DFT results

CdAuLi₂ [Fm3̄m]
functional: DFT (r2SCAN)
density of states within about 0.4 eV of the Fermi level: 0.284 states/eV per atom

Ti₂N₂O [Cc], (010) facet, thickness t = 10.2 Å
functional: DFT-PBEsol
calculated smallest direct gap: 1.708 eV

GeBiInTe₄ [R3m], two-dimensional crystal, layer count 1
functional: PBE+rVV10L
remark: doubtful: it includes the strain energy of another functional's geometry
formation energy: -0.14 eV per atom

hexagonal V₂N, neutral vacant N site (Va_{N}) (site 2 of 2), supercell of 27 atoms
functional: DFT-PBEsol
mean outward shift of the defect site's first shell of neighbours: -0.014 Å
largest shift of a host atom: 0.024 Å

Si₂GeC [P4̄m2]
functional: DFT (LDA)
volume: 14.5 Å³ per atom

Si₃C [Imm2], (110) facet, thickness t = 16.1 Å
functional: DFT-PBEsol
density of states within about 0.2 eV of the Fermi level: 0.165 states/eV per atom

V₂Nb₃TaC₆ [C2/m]
functional: DFT (r2SCAN)
density of states within about 0.4 eV of the Fermi level: 0.406 states/eV per atom

GeSb₂Se₄, Sn on the Sb site (Sn_{Sb}) (site 2 of 2) in a sheet, site fraction 1/8
functional: DFT-PBEsol
remark: doubtful
net spin moment of the cell: 0.006 μB
largest spin moment on one atom: 0.000 μB

ordered Sn₀.₅Ge₀.₅O₂ [P2₁/c]
functional: DFT-PBE
calculated widest gap near the Fermi level: 0.706 eV
calculated gap between filled and empty levels: 0.706 eV

ordered Cd₀.₅Zn₀.₅Se [P3m1], (112̄0) facet, thickness t = 6.2 Å
functional: DFT-PBEsol
ionization potential: 5.85 eV

Al₃InZn₂O₈ [P1], N on the O site (N_{O}) (site 1 of 8), site fraction 1/16
functional: SevenNet-0 (machine-learned potential)
substitution energy: 4.49 eV

AuIn₂Sb₃ [Cm]
functional: DFT-PBE
density of states within about 0.4 eV of the Fermi level: 0.476 states/eV per atom

cubic InN
functional: revPBE+D3(BJ)
calculated band gap: 0.00 eV
experiment: band gap = 0.61 eV (zincblende, direct)

HfTi2SnO8 [P3m1]
functional: DFT (r2SCAN)
remark: doubtful: it includes the strain energy of another functional's geometry
energy of mixing from HfTi3O8 and HfSn3O8 in the P3m1 structure: -12.30 meV/atom

TiO₂ [P6₂22], (101̄1) facet, thickness t = 3.9 Å
functional: PBEsol+U
ionization potential: 7.29 eV
experiment: TiO2 (anatase, I41/amd): ionisation energy = 7.3 eV (valence band maximum relative to vacuum)

MoN [P31c]
functional: DFT (LDA)
density of states within about 0.4 eV of the Fermi level: 0.394 states/eV per atom

wurtzite ZnSe, (101̄0) facet, thickness t = 14.0 Å
functional: HSE06+D3(BJ)
ionization potential: 6.31 eV
experiment: ZnSe (phase not stated): ionisation energy = 6.82 eV (photothreshold)

ZrSi₂ [Cmcm], neutral vacant Si site (Va_{Si}) (next to 4 Si and 4 Zr), supercell of 30 atoms
functional: rSCAN
density of states within about 0.4 eV of the Fermi level: 0.236 states/eV per atom

PdP₂ [C2/c], (001) facet, thickness t = 5.0 Å
functional: DFT-PBE
work function: 5.03 eV

hexagonal CrSi₂, (0001) facet, thickness t = 4.2 Å
functional: SevenNet-0 (machine-learned potential)
surface energy: 1.52 J/m²

PtHfSi [Pnma], neutral Pt antisite on the Si site (Pt_{Si}), supercell of 24 atoms
functional: DFT-PBE
mean outward shift of the defect site's first shell of neighbours: 0.046 Å
largest shift of a host atom: 0.205 Å

α-quartz SiO2 [P3221], (0001) surface, 7.3 Å film
functional: HSE06@PBE
electron affinity: 4.34 eV
experiment: SiO2 (phase not stated): electron affinity = 0.9 eV

ordered WSe₁.₅Te₀.₅ [P3m1], neutral vacant Te site (Va_{Te}), 24-atom simulation cell, with respect to the elemental phases
functional: DFT (LDA)
remark: doubtful: it includes the strain energy of another functional's geometry
formation energy: 2.52 eV

A-type Y₂O₃ [P3̄m1], (112̄0) facet, thickness t = 7.3 Å
functional: HSE06@PBE
calculated band gap: 4.20 eV
experiment: bulk Y2O3 (cubic, Ia-3): band gap = 5.6 eV